Simulation summary

* Mg2TaN3 [Immm]: hybrid DFT (HSE06) calculated band gap Eg 1.3 eV